Simulation summary

HSE06 gives a substitutional Sb dopant in carbon (Fd-3m) (M_tot = 0 μ_B at q = +1, M_tot = 1 μ_B at q = 0) a ΔQ in the one-dimensional configuration coordinate diagram (+1/0) of 1.12 amu^½ Å and a maximum atomic displacement between charge states +1 and 0 of 0.09 Å.